{"compound": "YPd2P2", "space_group": "I4/mmm, no. 139", "method": "DFT (r2SCAN)", "plasma frequency [eV]": 4.48, "rms Fermi velocity [×10⁵ m/s]": 7.31, "resistivity times mean free path [×10⁻¹⁶ Ω m²]": 18.1, "lowest plasma frequency [eV]": 4.27, "highest plasma frequency [eV]": 4.87, "resistivity times mean free path along best axis [×10⁻¹⁶ Ω m²]": 16.3}
{"compound": "La2NiAuZn", "space_group": "P2_1/m, no. 11", "method": "DFT (r2SCAN)", "formation energy [eV/atom]": -0.55}
{"compound": "NiCuAl", "space_group": "Pnma, no. 62", "method": "DFT (r2SCAN)", "colour CIELAB (L*)": 81, "colour CIELAB (a*)": -3, "colour CIELAB (b*)": 12, "colour CIELAB (C*)": 12}
{"compound": "Sr7Y6SeF30", "space_group": "R-3, no. 148", "method": "DFT (r2SCAN)", "formation energy [eV/atom]": -4.31}